Simulation summary

We ran r²SCAN on HSE06 geometries on Au$_{\mathrm{Si}}$–H$_{\mathrm{i}}$ in Si (charge +1, spin 1/2, about C1 symmetry, nucleus: Si with 4 Si at 2.35 to 2.36 Å, 3.8 Å from the atom with the most spin) and found that its local spin population from Voronoi analysis is 0.033 electrons.
We ran DD-PBE0 on HSE06 geometries on H$_{\mathrm{i}}$ in 4H-SiC (space group #186) (4H polytype, charge 0, spin 1/2, about C3v symmetry, nucleus: Si with 4 C at 1.88 to 1.90 Å, 3.65 Å from the atom with the most spin, mean of 3 alike) (remark: this charge is never the stable one) and found that its local spin population from Voronoi analysis is 0.006 electrons.